Computed values

compound  system  functional  remark  result
amorphous InGaZnO4 generated with a cooling rate of 3 K/ps  O atom (bonded to 1 In, 1 Ga and 1 Zn at 1.86 to 2.15 Å), defect-free, quenched sample 5  DFT-r2SCAN  such values missed their lab check; a learned potential made the glass  quadrupole coupling C_Q of ¹⁷O 3.38 MHz; field-gradient asymmetry η 0.63
Ga2O3 (amorphous)  O atom (bonded to 3 Ga at 1.86 to 1.92 Å) (the higher in coupling of 2 such), defect-free, quenched sample 3  DFT-r2SCAN  such values missed their lab check; a learned potential made the glass  quadrupole coupling C_Q of ¹⁷O 5.21 MHz; field-gradient asymmetry η 0.38
amorphous InGaZnO_x (In/Ga/Zn molar ratio 10/1/1)  O atom (bonded to 4 In; 2.39 Å from the defect) at an O vacancy (charge +2; the missing O was bonded to 4 In; nearest metals In at 2.1 Å, In at 2.4 Å, In at 2.6 Å, In at 2.6 Å and Zn at 3.4 Å)  DFT-r2SCAN  such values missed their lab check; a learned potential made the glass  quadrupole coupling C_Q of ¹⁷O 2.27 MHz; field-gradient asymmetry η 0.88
amorphous InGaZnO_x (In/Ga/Zn molar ratio 1/1/2)  O atom (bonded to 1 In and 3 Zn; 3.55 Å from the defect) at interstitial H (charge +1; as a hydroxyl; nearest metals Zn at 2.4 Å, Zn at 2.6 Å, Zn at 2.9 Å, In at 2.9 Å and In at 3.4 Å)  LAK on r²SCAN geometries  such values missed their lab check; a learned potential made the glass; the sign means little, as η is near 1  quadrupole coupling C_Q of ¹⁷O 1.13 MHz
amorphous InGaZnO_x (In/Ga/Zn molar ratio 2/1/1)  O atom (bonded to 2 In and 2 Zn; 3.33 Å from the defect) at an O vacancy (charge 0; the missing O was bonded to 3 In and 1 Zn; nearest metals Zn at 1.7 Å, In at 1.8 Å, In at 2.2 Å, In at 2.6 Å and Zn at 3.5 Å)  DFT-r2SCAN  such values missed their lab check; a learned potential made the glass  quadrupole coupling C_Q of ¹⁷O -2.33 MHz; field-gradient asymmetry η 0.74
amorphous In-Ga-Zn oxide (In:Ga:Zn = 3:2:1)  O atom (bonded to 3 In and 1 Zn; 3.68 Å from the defect) at interstitial H (charge +1; as a hydroxyl; nearest metals Zn at 2.4 Å, Ga at 2.5 Å, In at 2.6 Å, In at 2.9 Å and Ga at 3.0 Å)  DFT-r2SCAN  such values missed their lab check; a learned potential made the glass  quadrupole coupling C_Q of ¹⁷O 2.58 MHz; field-gradient asymmetry η 0.41
amorphous InGaZnO_x (In/Ga/Zn molar ratio 4/2/3)  O atom (bonded to 3 In and 1 Zn; 3.09 Å from the defect) at interstitial H (charge -1; as H on metal; nearest metals Zn at 1.6 Å, In at 2.1 Å, In at 2.9 Å, In at 3.0 Å and In at 3.1 Å)  HSE06 on r²SCAN geometries  such values missed their lab check; a learned potential made the glass; usually not the lowest form at this charge  quadrupole coupling C_Q of ¹⁷O -1.87 MHz
In2O3 (amorphous)  O atom (bonded to 3 In; to 4 In without the defect; 2.84 Å from the defect) at an O vacancy holding one H (charge -1; as H on metal; the missing O was bonded to 3 In; nearest metals In at 1.8 Å, In at 1.9 Å, In at 2.2 Å, In at 3.5 Å and In at 3.5 Å)  LAK on r²SCAN geometries  such values missed their lab check; a learned potential made the glass; it may ionize in a larger cell; metals trap two of the electrons, and in HSE06 such forms are almost never as stable as charge +1  quadrupole coupling C_Q of ¹⁷O 4.59 MHz
amorphous In-Zn oxide (In:Zn = 1:1)  O atom (bonded to 3 In and 1 Zn at 2.03 to 2.41 Å), defect-free, quenched sample 1  DFT-r2SCAN  such values missed their lab check; a learned potential made the glass  quadrupole coupling C_Q of ¹⁷O 3.98 MHz; field-gradient asymmetry η 0.81
amorphous InZnO_x (In/Zn = 1/5)  O atom (bonded to 4 Zn at 1.92 to 2.12 Å) (the lower in coupling of 2 such), defect-free, quenched sample 1  DFT-r2SCAN  such values missed their lab check; a learned potential made the glass  quadrupole coupling C_Q of ¹⁷O -1.69 MHz; field-gradient asymmetry η 0.74
amorphous In-Ga oxide (In:Ga = 3:1)  O atom (bonded to 2 In and 1 Ga; 2.77 Å from the defect) at interstitial H (charge -1; as H on metal; nearest metals In at 1.9 Å, In at 2.0 Å, In at 3.2 Å, In at 3.4 Å and In at 3.5 Å)  HSE06 on r²SCAN geometries  such values missed their lab check; a learned potential made the glass; usually not the lowest form at this charge  quadrupole coupling C_Q of ¹⁷O 4.48 MHz
amorphous InGaZnO_x (In/Ga/Zn molar ratio 3/1/1)  O atom (bonded to 2 In, 1 Ga and 1 Zn; 3.90 Å from the defect) at interstitial H (charge -1; as a hydroxyl; nearest metals Zn at 2.5 Å, Ga at 2.5 Å, Zn at 2.5 Å, In at 2.6 Å and In at 2.8 Å)  HSE06 on r²SCAN geometries  such values missed their lab check; a learned potential made the glass; it may ionize in a larger cell; metals trap two of the electrons, and in HSE06 such forms are almost never as stable as charge +1; includes a lasting rearrangement of the glass  quadrupole coupling C_Q of ¹⁷O -2.12 MHz
amorphous In-Ga-Zn oxide (In:Ga:Zn = 2:2:1)  O atom (bonded to 3 In; 3.10 Å from the defect) at interstitial H (charge +1; as a hydroxyl; nearest metals Ga at 2.3 Å, Ga at 2.4 Å, Ga at 2.6 Å, Zn at 2.7 Å and In at 2.7 Å)  HSE06 on r²SCAN geometries  such values missed their lab check; a learned potential made the glass  quadrupole coupling C_Q of ¹⁷O 5.31 MHz
amorphous InGaZnO_x (In/Ga/Zn molar ratio 2/1/3)  O atom (bonded to 1 In and 3 Zn; to 3 Zn without the defect; 3.84 Å from the defect) at an O vacancy holding one H (charge -1; as H on metal; the missing O was bonded to 1 In, 1 Ga and 2 Zn; nearest metals In at 1.9 Å, Ga at 1.9 Å, Zn at 2.4 Å, Zn at 2.4 Å and Zn at 3.4 Å)  HSE06 on r²SCAN geometries  such values missed their lab check; a learned potential made the glass; it may ionize in a larger cell; metals trap two of the electrons, and in HSE06 such forms are almost never as stable as charge +1  quadrupole coupling C_Q of ¹⁷O -2.87 MHz
amorphous In-Ga oxide (In:Ga = 1:1)  O atom (bonded to 3 In and 1 Ga; 2.68 Å from the defect) at interstitial H (charge +1; as a hydroxyl; nearest metals Ga at 2.3 Å, Ga at 2.3 Å, Ga at 2.5 Å, Ga at 2.9 Å and In at 3.2 Å)  DFT-r2SCAN  such values missed their lab check; a learned potential made the glass  quadrupole coupling C_Q of ¹⁷O -2.75 MHz; field-gradient asymmetry η 0.81
amorphous InGaZnO_x (In/Ga/Zn molar ratio 1/1/4)  O atom (bonded to 4 Zn at 1.93 to 2.03 Å), defect-free, quenched sample 2  DFT-r2SCAN  such values missed their lab check; a learned potential made the glass  quadrupole coupling C_Q of ¹⁷O 2.38 MHz; field-gradient asymmetry η 0.25
amorphous In-Ga-Zn oxide (In:Ga:Zn = 1:3:2)  O atom (neighbours Ga at 1.85 Å (which has 4 O), Ga at 1.86 Å (4 O), In at 2.30 Å (6 O); 2.38 Å from the defect) at an O vacancy (charge 0; the missing O was bonded to 1 In and 3 Ga; nearest metals Ga at 1.4 Å, Ga at 1.5 Å, Ga at 2.4 Å, In at 2.4 Å and Ga at 3.2 Å)  LAK on r²SCAN geometries  such values missed their lab check; a learned potential made the glass  quadrupole coupling C_Q of ¹⁷O 5.39 MHz; field-gradient asymmetry η 0.45
amorphous InGaO_x (In/Ga = 1/2)  O atom (bonded to 2 In and 2 Ga; 2.49 Å from the defect) at interstitial H (charge -1; as a hydroxyl; nearest metals Ga at 2.3 Å, Ga at 2.5 Å, In at 2.7 Å, Ga at 2.9 Å and In at 3.1 Å)  LAK on r²SCAN geometries  such values missed their lab check; a learned potential made the glass; metals trap two of the electrons, and in HSE06 such forms are almost never as stable as charge +1  quadrupole coupling C_Q of ¹⁷O 3.34 MHz
amorphous In-Ga oxide (In:Ga = 2:1)  O atom (bonded to 3 In and 1 Ga; 3.86 Å from the defect) (the lower in coupling of 2 such) at interstitial H (charge -1; as a hydroxyl; nearest metals Ga at 2.3 Å, In at 2.6 Å, Ga at 2.7 Å, In at 3.0 Å and Ga at 3.5 Å)  LAK on r²SCAN geometries  such values missed their lab check; a learned potential made the glass; it may ionize in a larger cell; metals trap two of the electrons, and in HSE06 such forms are almost never as stable as charge +1; includes a lasting rearrangement of the glass  quadrupole coupling C_Q of ¹⁷O -2.01 MHz
amorphous InZnO_x (In/Zn = 1/3)  O atom (bonded to 1 In and 3 Zn; 2.77 Å from the defect) at an O vacancy holding one H (charge -1; as H on metal; the missing O was bonded to 2 In and 2 Zn; nearest metals Zn at 1.8 Å, In at 2.0 Å, In at 2.3 Å, Zn at 2.4 Å and Zn at 3.3 Å)  HSE06 on r²SCAN geometries  such values missed their lab check; a learned potential made the glass; it may ionize in a larger cell; metals trap two of the electrons, and in HSE06 such forms are almost never as stable as charge +1  quadrupole coupling C_Q of ¹⁷O 3.91 MHz
amorphous InGaZnO_x (In/Ga/Zn molar ratio 5/1/6)  O atom (bonded to 2 In and 1 Zn; 2.51 Å from the defect) at an O vacancy (charge +2; the missing O was bonded to 3 In; nearest metals In at 2.3 Å, In at 2.5 Å, In at 3.0 Å, In at 3.2 Å and In at 3.3 Å)  LAK on r²SCAN geometries  such values missed their lab check; a learned potential made the glass; includes a lasting rearrangement of the glass  quadrupole coupling C_Q of ¹⁷O 5.21 MHz
amorphous InZnO_x (In/Zn = 2/1)  O atom (bonded to 3 In at 2.09 to 2.14 Å), defect-free, quenched sample 1  r²SCAN with semicore states  such values missed their lab check; a learned potential made the glass  quadrupole coupling C_Q of ¹⁷O 4.05 MHz
amorphous InGaZnO_x (In/Ga/Zn molar ratio 1/3/6)  O atom (bonded to 1 In, 1 Ga and 2 Zn; 3.04 Å from the defect) at interstitial H (charge +1; as a hydroxyl; nearest metals Zn at 2.5 Å, Zn at 2.7 Å, In at 2.7 Å, Zn at 2.7 Å and Ga at 2.8 Å)  HSE06 on r²SCAN geometries  such values missed their lab check; a learned potential made the glass; includes a lasting rearrangement of the glass; the sign means little, as η is near 1  quadrupole coupling C_Q of ¹⁷O 2.71 MHz
amorphous In-Ga-Zn oxide (In:Ga:Zn = 5:1:3)  O atom (bonded to 2 In and 2 Zn; 2.60 Å from the defect) at interstitial H (charge -1; as a hydroxyl; nearest metals Zn at 2.3 Å, Zn at 2.6 Å, Zn at 2.6 Å, In at 2.7 Å and Ga at 3.0 Å)  HSE06 on r²SCAN geometries  such values missed their lab check; a learned potential made the glass; it may ionize in a larger cell; metals trap two of the electrons, and in HSE06 such forms are almost never as stable as charge +1  quadrupole coupling C_Q of ¹⁷O 1.66 MHz